DFT results

ωB97M-V//ωB97X-D3(BJ) predicts that gaseous In(NMe2)3 (name: tris(dimethylamido)indium) has a change in the cation's energy on relaxing from the neutral's geometry of -0.50 eV.
scalar-relativistic r2SCAN gives an isolated neutral Al–Zr atom pair (lowest-energy spin-unrestricted solution found) an expectation value of S² (0.5 Å apart) of 3.76, an expectation value of S² (0.6 Å apart) of 0.76, an expectation value of S² (0.7 Å apart) of 0.76, an expectation value of S² (0.8 Å apart) of 0.76, an expectation value of S² (0.9 Å apart) of 3.79 and an expectation value of S² (1 Å apart) of 3.86.
transition-state theory on r2SCAN+rVV10 (no better than guessing on published processes) predicts that the initial uptake of tetrakis(tert-butoxo)hafnium after the inhibitor butylphosphonic acid (100 Pa; a layer with a one-molecule gap in each cell wherever it stays) on bare Cu(111) as against amorphous HfO2 with 6.7 × 10¹⁴ OH/cm² (at 10 Pa precursor) (remark: this method missed its lab check on sticking probabilities; first steps on ideal surfaces, not a film's selectivity; one patch of a glass that a learned potential made; the limits are for a further step that takes 1 s or no time; this approach missed its lab check on selectivity; uptake on Cu(111) is rough; uptake on HfO2 is rough) has a lower limit of log10 of the uptake rate on Cu(111) over that on HfO2 (150 °C) of -34.2, a lower limit of log10 of the uptake rate on Cu(111) over that on HfO2 (250 °C) of -27.5, a lower limit of log10 of the uptake rate on Cu(111) over that on HfO2 (350 °C) of -23.0, a upper limit of log10 of the uptake rate on Cu(111) over that on HfO2 (150 °C) of -28.9, a upper limit of log10 of the uptake rate on Cu(111) over that on HfO2 (250 °C) of -23.0 and a upper limit of log10 of the uptake rate on Cu(111) over that on HfO2 (350 °C) of -19.1.
GGA-PBEsol gives the band of the O-H stretch of OH bonded to two Al (the highest in wavenumber of 3 such; one mode per cell) on a-Al2O3 surface at a coverage of 7.2 OH/nm² (1.1 nm² supercell) (remark: not checked against measurements; one small patch, and a learned potential made the glass) an infrared intensity (per cell, field normal to the surface) of 31 km/mol.
r²SCAN predicts that an O atom (bonded to 1 In, 1 Ga and 1 Zn; to 1 In, 2 Ga and 1 Zn without the defect; 2.42 Å from the defect) at an O vacancy (charge +2; the missing O was bonded to 2 In and 1 Zn; nearest metals Zn at 2.4 Å, Zn at 2.8 Å, In at 2.9 Å, Ga at 3.9 Å and Zn at 4.0 Å) in low-density non-crystalline InGaZnO4 (mass density 4.75 g/cm³) (remark: such values missed their lab check; a learned potential made the glass; includes a lasting rearrangement of the glass; the sign means little, as η is near 1) has a quadrupole coupling C_Q of ¹⁷O of 5.47 MHz and a field-gradient asymmetry η of 0.98.
HISS predicts that P on C's site next to a vacancy of Si in 4H-SiC (P63mc) (on the hexagonal site of Si and the quasi-cubic site of C, net spin 1 μB at charge 0 and 0 μB at charge -1) (remark: the same atoms are lower as another defect; the spin is unsure; it has rearranged away from the named sites; one charge would lose its carrier to a band; this method missed its lab check) has a transition level above valence band (0/-1) of 3.69 eV and a transition level below conduction band (0/-1) of -0.01 eV.
LC-ωPBE-D3(BJ)/SMD//B3LYP-D4 predicts that Si–N bond cleavage by aqueous OH⁻ in the silicon nitride cluster model Si(NH2)2(OH)-N(SiH3)2 (3 added explicit waters, c(etchant) = 1 mol/L, along the associative path) (remark: this method missed its lab check) has a Gibbs energy of the reactant complex relative to the separated reactants (25 °C) of -5.1 kJ/mol, a Gibbs energy of the first transition state relative to the separated reactants (Si-O forms, 25 °C) of 57.4 kJ/mol, a Gibbs energy of the intermediate relative to the separated reactants (adduct, 25 °C) of 30.4 kJ/mol, a Gibbs energy of the second transition state relative to the separated reactants (Si-N breaks, 25 °C) of 56.8 kJ/mol and a Gibbs energy of the product complex relative to the separated reactants (25 °C) of -17.8 kJ/mol.
r2SCAN+rVV10 gives the reaction Si-C + HCl → Si-Cl + H-C of one molecule with one Si-C bond in hydrogenated amorphous SiCN with 39 atomic percent hydrogen (simulated as Si36N22C28H54) (for cleavage of one typical Si–C bond of length 1.91 Å, Si center bound to 1 N and 3 C, departing C bound to 4 Si, angles at C of 99°, 102° and 108° to the bond) (remark: the glass is a bond-switching model; the molecule splits at another bond first) a zero-point correction to the reaction energy (from the free gas and the empty glass) of 0.14 eV.
r2SCAN+rVV10 gives HfCp2Me2 adsorbed on Ru(0001), with a quarter layer of O in hcp hollows (2×2) (coverage 0.99 per nm², intact) (remark: at best metastable, as a reacted form is lower in r2SCAN+rVV10) a net Bader charge on the adsorbate of 0.30 e and a work function change on adsorption of -1.84 eV.
GGA-PBEsol predicts that the layered Ruddlesden-Popper perovskite Sr2TiO4 ((001) film at +2% biaxial strain, space group Fmm2, the ideal Ruddlesden-Popper cell's axes a ≤ b) (remark: not checked against measurements; functionals disagree on whether it's polar) has a mean polar displacement of Ti along a of 0.044 Å, a mean polar displacement of Ti along b of 0.044 Å and a mean polar displacement of Ti along c of 0.000 Å.
r2SCAN+rVV10 gives orthorhombic Pca2_1 ZrO2 with La and Ce on 12.5% and 6.25% of the cation sites and compensating V_O on 3.12% of the O sites (cell and ions relaxed to zero stress, single Zr26La4Ce2O62 SQS cell) (remark: the polar phase is strongly distorted) a mean Born effective charge of La of 4.27 e, a mean Born effective charge of Zr of 5.39 e, a mean Born effective charge of Ce of 5.32 e and a mean Born effective charge of O of -2.71 e.
r2SCAN+rVV10 predicts that MgCp2 adsorbed on β-Si3N4(0001) with 6.0 F and 6.0 NH per nm² (intact molecule, surface coverage 0.67 nm^-2) has a shortest nonbonded distance from adsorbate H to surface H of 2.01 Å and a largest change in Mg-C bond length on adsorption of 0.027 Å.
PW6B95-D3(BJ)//ωB97X-D3(BJ) gives the gas-phase protolysis Ru(CH3)Cp(CO)2 + N2H4 → Ru(NH2NH)Cp(CO)2 + CH4 (remark: the same calculation in ωB97M-V missed its lab check on transition metals' reaction enthalpies) a reaction enthalpy at 298 K of -0.9 kJ/mol.
ωB97M-V//ωB97X-D3(BJ) predicts that the electron-induced dipolar dissociation of gaseous PbI3 into I⁻ and rearranged PbI2⁺ (remark: not checked against measurements) has a thermochemical threshold energy at 0 K of 6.20 eV.
r2SCAN (VASP) predicts that Pb on Al's site at the intrinsic stacking fault on (111) in Al (Fm-3m) has a Bader charge of Pb (on the site nearest the fault plane) of -1.0 e, a shortest Pb-Al distance (on the site nearest the fault plane) of 2.925 Å, a displacement of Pb off its site (on the site nearest the fault plane) of 0.02 Å, a Bader charge of Pb (far from the fault) of -1.1 e, a shortest Pb-Al distance (far from the fault) of 2.924 Å and a displacement of Pb off its site (far from the fault) of 0.00 Å.
rev-vdW-DF2 on r2SCAN+rVV10 geometries gives one H2 molecule in Nb2O5 in non-crystalline form (remark: not checked against measurements; a learned potential made the glass) a barrier to permeation (highest point of the easiest path through the glass, relative to the free gas, median over 5 cells) of 0.77 eV and a barrier to diffusion (highest point of the easiest path through the glass, relative to the lowest site, median over 5 cells) of 0.87 eV.
PBEsol at r2SCAN's lattice gives the complex formed by interstitial H and a Mg dopant on a Zr site in monoclinic O2Zr (P21/c) (charge state -1, C1 symmetry) a bond length H-O (at the defect) of 1.015 Å and a distance H···O (to the nearest acceptor that the defect's H faces) of 1.67 Å.
LAK on r2SCAN geometries predicts that an O atom (bonded to 1 In, 1 Ga and 1 Zn; 2.76 Å from the defect) at an O vacancy holding two H (charge 0; as two H on metals; the missing O was bonded to 4 In; nearest metals In at 1.9 Å, In at 2.2 Å, In at 2.4 Å, In at 2.4 Å and Ga at 3.4 Å) in a-InGaZnO (In:Ga:Zn = 3:1:2) (remark: such values missed their lab check; a learned potential made the glass) has a quadrupole coupling C_Q of ¹⁷O of 3.84 MHz.
LAK on r2SCAN geometries gives an O atom (neighbours Zn at 2.04 Å (which has 4 O), In at 2.17 Å (5 O), In at 2.24 Å (5 O), In at 2.26 Å (5 O); 2.33 Å from the defect) at interstitial H (charge 0; as H on metal; nearest metals In at 2.0 Å, In at 2.2 Å, Ga at 2.3 Å, In at 2.5 Å and In at 3.3 Å) in a-InGaZnO (In:Ga:Zn = 4:2:3) (remark: a learned potential made the glass; this form is never the stable one in HSE06) an isotropic ¹⁷O hyperfine coupling of -34.0 MHz, a principal ¹⁷O hyperfine value (smallest in size) of -17.0 MHz, a principal ¹⁷O hyperfine value (middle in size) of -17.5 MHz and a principal ¹⁷O hyperfine value (largest in size) of -67.5 MHz.
r2SCAN+rVV10 predicts that an O atom (bonded to 3 Co of the surface) of reacted N2O (split into N2 (on Co) and O (on Co)) on bare Co(0001) (coverage 1.19 per nm²) (remark: other products may be lower) has a shortest bond length O-Co (to the surface) of 1.85 Å, a longest bond length O-Co (to the surface) of 1.86 Å and a height above the adsorbate-free surface's top heavy atom of 1.2 Å.
a collision-limit estimate on PBE0-D3(BJ) predicts that the gas-phase reaction Zn(SMe)2 → Zn(SMe) + SMe (remark: not checked against measurements) has a log10 of an upper bound on the high-pressure rate constant in s⁻¹ (200 °C) of -15.5, a log10 of an upper bound on the high-pressure rate constant in s⁻¹ (300 °C) of -9.5 and a log10 of an upper bound on the high-pressure rate constant in s⁻¹ (400 °C) of -5.3.
HSE06 on r2SCAN geometries gives an O atom (bonded to 2 In and 2 Zn at 1.96 to 2.24 Å) in amorphous In-Zn oxide (In:Zn = 2:1) (defect-free, quenched sample 2) (remark: such values missed their lab check; a learned potential made the glass) a quadrupole coupling C_Q of ¹⁷O of -3.31 MHz.
r2SCAN+rVV10 gives the reaction SbCl3(g) → SbCl2* + Cl* (dissociative adsorption) at two bonded surface atoms (bare Si and bare Si) on otherwise H-passivated Si(110) surface (surface cell area 1.25 nm²) (remark: not checked against measurements) a reaction energy (from the separated reactants to the product) of -2.90 eV.
r2SCAN + transition-state theory with r2SCAN vibrations predicts that PtAl2 (Fm-3m) (0.2 at.% excess Pt) (remark: this method missed its lab check on diffusion in compounds; a lower path may exist) has a Arrhenius activation energy at 300 °C of the net-transport (not tracer) diffusivity of whole formula units of 2.58 eV, a log10 of the net-transport (not tracer) diffusivity of whole formula units in cm²/s at 100 °C of -37.6, a log10 of the net-transport (not tracer) diffusivity of whole formula units in cm²/s at 300 °C of -25.4, a log10 of the net-transport (not tracer) diffusivity of whole formula units in cm²/s at 400 °C of -22.1, a prefactor of the net-transport (not tracer) diffusivity of whole formula units of 0.002 cm²/s and an activation volume of the net-transport (not tracer) diffusivity of whole formula units of 0.42 atomic volumes.
GGA-PBEsol predicts that As migration by the interstitial mechanism in bixbyite In2O3 (Ia-3) (path: the lowest for long-range travel, charge +3) (remark: a rival form or path lies close; not checked against measurements) has a migration volume (positive if pressure raises the barrier) of 4.5 Å³, a slope of the migration barrier with tensile biaxial strain in the (001) plane (minimum over orientations) of -61 meV/%, a slope of the migration barrier with tensile biaxial strain in the (001) plane (maximum over orientations) of -29 meV/%, a slope of the migration barrier with tensile strain under uniaxial stress along [110] (minimum over orientations) of -67 meV/% and a slope of the migration barrier with tensile strain under uniaxial stress along [110] (maximum over orientations) of 48 meV/%.
r2SCAN+rVV10 gives a metal-ferroelectric-metal stack of (001)-oriented P4mm PbTiO3 and Pt(001) electrodes at zero bias (17 cation planes thick, ending in TiO2, fcc Pt strained to fit the film, abrupt single-domain model, with Sn in place of all the outermost cations at its top interface) (remark: not checked against measurements) an energy difference between the polarities (polarized up minus down) of -1.90 J/m².
LDA gives polar orthorhombic (Pca21) HfO2 with Y on 3.12% of the cation sites and Ta on 3.12% of the cation sites (stress-free, single Hf30YTaO64 special quasirandom structure, collective polarization reversal through the nonpolar tetragonal intermediate) (remark: the same calculation in r2SCAN+rVV10 missed its lab check; real films switch at far lower fields) an intrinsic coercive field from the path's steepest slope (forward) of 18.0 MV/cm and an intrinsic coercive field from the path's steepest slope (backward) of 18.1 MV/cm.
r2SCAN+rVV10//rev-vdW-DF2 gives the decomposition SiClN(CH3)2* → SiN(CH3)2* + Cl* over Si-terminated PtSi(011), indexed with b < a < c (remark: the same calculation in rev-vdW-DF2 missed its lab check) an activation barrier from the adsorbed reactant of 0.88 eV.
scalar-relativistic Hartree-Fock predicts that an isolated neutral La–W atom pair (lowest-energy state found, zero impact parameter, as a function of c.m. collision energy) (remark: not checked against measurements) has a distance of closest approach (at 1000 eV) of 0.761 Å and a distance of closest approach (at 3000 eV) of 0.561 Å.
r²SCAN gives the N self-interstitial in wurtzite GaN (total magnetic moment 1 μB for q = +2 and 2 μB for q = +1) (remark: one charge would lose its carrier to a band; from an extrapolated curve; such values missed their lab check) a relaxation energy (charge +2, from the geometry of charge +1) of 0.68 eV and a Huang Rhys factor (charge +2, from the geometry of charge +1) of 18.
scalar-relativistic LDA predicts that an isolated neutral Ge–Ir atom pair (lowest-energy state found, with respect to the isolated atoms) (remark: not checked against measurements; lacks spin-orbit coupling, which matters here) has an interaction energy (1.6 Å apart) of 4.068 eV, an interaction energy (1.8 Å apart) of -3.240 eV and an interaction energy (2 Å apart) of -5.875 eV.
a collision-limit estimate on ωB97M(2)//PBE0-D3(BJ) predicts that the gas-phase reaction Ga(acac) → Ga + acac (acac: acetylacetonato) (remark: not checked against measurements) has a log10 of an upper bound on the high-pressure rate constant in s⁻¹ (200 °C) of -29.3, a log10 of an upper bound on the high-pressure rate constant in s⁻¹ (300 °C) of -21.2 and a log10 of an upper bound on the high-pressure rate constant in s⁻¹ (400 °C) of -15.5.